Crystal & Symmetry & System & Functional & Remark & Result \\
\hline
monoclinic Pt$_{7}$PdGeSi$_{7}$ & #6 & neutral Pt vacancy (V$_{Pt}$) (site 5 of 7), 32-site supercell & PBE & - & DOS within ~0.4 eV of E$_{F}$ 0.250 states/eV per atom \\
A15 V$_{3}$Ge & - & As-for-Ge substitution (As$_{Ge}$), x_As = 12.5% & PBE & doubtful & DOS within ~0.4 eV of E$_{F}$ 1.085 states/eV per atom \\
rhombohedral MgSnSb$_{2}$ & #160 & Cu-for-Mg substitution (Cu$_{Mg}$), x_Cu = 25% & r²SCAN & - & DOS within ~0.4 eV of E$_{F}$ 0.252 states/eV per atom \\
Heusler VMn$_{2}$Al & - & Ga-for-Al substitution (Ga$_{Al}$), x_Ga = 25% & PW91 & doubtful & DOS within ~0.4 eV of E$_{F}$ 0.720 states/eV per atom; total spin moment m$_{s}$ of the cell 7.796 Bohr magnetons; highest spin moment of any atom 1.276 Bohr magnetons \\
hexagonal Ni$_{2}$As & #189 & - & PBEsol & - & DOS within ~0.4 eV of E$_{F}$ 0.582 states/eV per atom \\
cubic strontium & #229 & - & PBE & - & DOS within ~0.4 eV of E$_{F}$ 1.062 states/eV per atom; product of resistivity and electron mean free path, averaged over directions 35.65 10⁻¹⁶ Ω m² \\
Hf2Zr3N5 & C2/m & neutral N vacancy (site 3 of 3), 30-atom cell & revTPSS & - & DOS within ~0.4 eV of E$_{F}$ 0.333 states/eV per atom \\
monoclinic ordered Ta$_{0.5}$Nb$_{0.5}$Al$_{3}$ & #12 & - & LDA & - & DOS within ~0.4 eV of E$_{F}$ 0.175 states/eV per atom \\
PdCoSi4 & P4/mmm & Fe substituting for Pd, 1 in 4 & PBE & - & DOS within ~0.4 eV of E$_{F}$ 0.304 states/eV per atom \\
trigonal WMo$_{2}$ & #164 & Cr-for-W substitution (Cr$_{W}$), x_Cr = 16.7% & LDA (VWN) & - & DOS within ~0.4 eV of E$_{F}$ 0.630 states/eV per atom \\
Ti4PtAl7 & Pmmm & - & PBE & - & DOS within ~0.4 eV of E$_{F}$ 0.574 states/eV per atom \\
tetragonal nickelous oxide & #139 & Fe-for-Ni substitution (Fe$_{Ni}$), 25% Fe-doped, under +2.4% (001) epitaxial strain & WC & not the ground state & DOS within ~0.4 eV of E$_{F}$ 1.047 states/eV per atom; DOS spin polarization near E$_{F}$ -48.32 %; total spin moment m$_{s}$ of the cell 8.032 Bohr magnetons; highest spin moment of any atom 3.528 Bohr magnetons \\
orthorhombic TaWMo$_{2}$Si$_{8}$ & #47 & neutral O in an interstitial position (O$_{i}$), 24-site supercell & r²SCAN & - & DOS within ~0.4 eV of E$_{F}$ 0.185 states/eV per atom \\
tetragonal La$_{2}$Zn & #140 & - & PBEsol & - & DOS within ~0.4 eV of E$_{F}$ 1.165 states/eV per atom; Hill-averaged shear modulus G$_{H}$ 20.94 GPa; Young's modulus (Voigt–Reuss–Hill average) 54.08 GPa; elastic modulus C$_{11}$ 71.88 GPa; elastic modulus C$_{12}$ 32.16 GPa; elastic modulus C$_{13}$ 30.11 GPa \\
rocksalt yttrium monoselenide & - & neutral Se self-interstitial (Se$_{i}$), 32-site supercell & PBEsol & - & DOS within ~0.4 eV of E$_{F}$ 0.466 states/eV per atom \\
rhombohedral YSc$_{6}$N$_{7}$ & #166 & O-for-N substitution (O$_{N}$) (site 4 of 4), x_O = 14.3% & PBEsol & - & DOS within ~0.4 eV of E$_{F}$ 0.136 states/eV per atom \\